Ge5Si3 (space group P3m1) | DFT-PBE | lattice constant a: 3.986 Å | lattice constant c: 13.09 Å | density: 4.125 g/cm³ | mean distance to the nearest neighbour: 2.431 Å | shortest distance from Si to its first shell of neighbours: 2.393 Å | longest distance from Si to its first shell of neighbours: 2.439 Å
ordered W$_{0.5}$Mo$_{0.5}$ (space group Cmmm, orthorhombic) | DFT-PBE | lattice constant a: 3.167 Å | lattice constant b: 4.487 Å | lattice constant c: 4.486 Å | density: 14.57 g/cm³ | mean distance to the nearest neighbour: 2.746 Å | shortest distance from W to another atom: 2.746 Å
Na$_{4}$FeNi$_{2}$O$_{6}$ (space group C2/m, monoclinic) | PBE+U | lattice constant a: 7.879 Å | lattice constant b: 5.734 Å | lattice constant c: 7.799 Å | β of the conventional cell: 90.40 °
HfGeSi$_{2}$O$_{8}$ (space group I-4m2, tetragonal), under biaxial strain of -2% in the (001) plane | DFT-PBEsol | lattice constant a: 6.265 Å | lattice constant c: 6.091 Å | density: 6.046 g/cm³ | mean distance to the nearest neighbour: 1.696 Å | shortest distance from Hf to its first shell of neighbours: 2.011 Å | longest distance from Hf to its first shell of neighbours: 2.280 Å